DFT results

formula; space group; method; magnetic moment [μB per atom]
V4SiSb2; I4/mcm, No. 140; r²SCAN; 0.00